## Zr10Ga6C (zirconium gallium carbide) (#162), V_Zr^0 (site 2 of 3), supercell of 34 atoms
r²SCAN results
mean outward shift of the defect site's first shell of neighbours: -0.081 Å
largest shift of a host atom: 0.185 Å

## CoNi2, (0001) film, about 12 Å thick ({111} on the underlying cubic axes), with Pt for the outermost Ni
PBEsol results
magnetic moment: 0.9 μB per atom